Calculated properties

amorphous Ga-Zn oxide (Ga:Zn = 1:5), Zn atom (bonded to 5 O; 3.99 Å from the defect) at an O vacancy holding one H (charge +1; as H on metal; the missing O was bonded to 1 Ga and 2 Zn; nearest metals Zn at 1.7 Å, Zn at 1.9 Å, Ga at 2.4 Å, Zn at 2.8 Å and Zn at 2.8 Å) | r2SCAN (remark: such values missed their lab check; a learned potential made the glass) | quadrupole coupling C_Q of ⁶⁷Zn: -22.6 MHz | field-gradient asymmetry η: 0.69
amorphous In-Zn-O with In:Zn = 1:3, Zn atom (bonded to 4 O; 2.43 Å from the defect) at an O vacancy (charge +2; the missing O was bonded to 1 In and 3 Zn; nearest metals Zn at 2.2 Å, Zn at 2.4 Å, Zn at 2.4 Å, In at 2.6 Å and Zn at 3.1 Å) | LAK on r²SCAN geometries (remark: such values missed their lab check; a learned potential made the glass) | quadrupole coupling C_Q of ⁶⁷Zn: 45.8 MHz
amorphous Ga-Zn-O with Ga:Zn = 1:1, Zn atom (bonded to 4 O; 3.78 Å from the defect) at an O vacancy (charge +2; the missing O was bonded to 3 Ga; nearest metals Ga at 1.8 Å, Ga at 2.2 Å, Ga at 2.5 Å, Zn at 2.9 Å and Zn at 3.8 Å) | LAK on r²SCAN geometries (remark: such values missed their lab check; a learned potential made the glass; includes a lasting rearrangement of the glass) | quadrupole coupling C_Q of ⁶⁷Zn: 20.5 MHz
amorphous Ga-Zn-O with Ga:Zn = 1:2, Zn atom (bonded to 4 O at 1.92 to 2.11 Å), defect-free, quenched sample 6 | HSE06 on r²SCAN geometries (remark: such values missed their lab check; a learned potential made the glass) | quadrupole coupling C_Q of ⁶⁷Zn: -20.3 MHz
amorphous In-Zn-O with In:Zn = 1:2, Zn atom (bonded to 4 O; 3.34 Å from the defect) at an O vacancy (charge +2; the missing O was bonded to 2 In and 2 Zn; nearest metals Zn at 2.2 Å, In at 2.5 Å, Zn at 2.6 Å, In at 2.6 Å and Zn at 3.3 Å) | LAK on r²SCAN geometries (remark: such values missed their lab check; a learned potential made the glass) | quadrupole coupling C_Q of ⁶⁷Zn: 23.3 MHz
a-InGaZnO (In:Ga:Zn = 5:1:6), Zn atom (neighbours O at 1.99, 2.01 and 2.12 Å; H at 1.87 Å; nearest metal Zn at 2.64 Å; 1.87 Å from the defect) at an O vacancy with one H 2.1 Å away (charge -1; as H on metal; the missing O was bonded to 2 In and 2 Zn; the metals nearest to the vacant site are In at 1.4 Å, Zn at 2.2 Å, Zn at 2.6 Å, Zn at 2.7 Å and In at 2.7 Å) | LAK on r²SCAN geometries (remark: such values missed their lab check; a learned potential made the glass; the structure isn't a minimum in HSE06; it may ionize in a larger cell; metals trap two of the electrons, and in HSE06 such forms are almost never as stable as charge +1) | quadrupole coupling C_Q of ⁶⁷Zn: -18.3 MHz | field-gradient asymmetry η: 0.38
amorphous In-Zn-O with In:Zn = 1:5, Zn atom (neighbours O at 1.81, 1.90 and 1.94 Å; nearest metal Zn at 2.70 Å; 2.26 Å from the defect) at interstitial H (charge +1; as a hydroxyl; nearest metals Zn at 2.3 Å, Zn at 2.4 Å, Zn at 2.6 Å, Zn at 2.7 Å and Zn at 2.8 Å) | r2SCAN (remark: such values missed their lab check; a learned potential made the glass; includes a lasting rearrangement of the glass) | quadrupole coupling C_Q of ⁶⁷Zn: 56.3 MHz | field-gradient asymmetry η: 0.53
amorphous In-Ga-Zn oxide (In:Ga:Zn = 2:1:3), Zn atom (bonded to 4 O; 3.95 Å from the defect) at interstitial H (charge -1; as H on metal; nearest metals Zn at 1.7 Å, Ga at 1.8 Å, In at 2.6 Å, Ga at 3.0 Å and Zn at 3.0 Å) | HSE06 on r²SCAN geometries (remark: such values missed their lab check; a learned potential made the glass; usually not the lowest form at this charge) | quadrupole coupling C_Q of ⁶⁷Zn: 28.6 MHz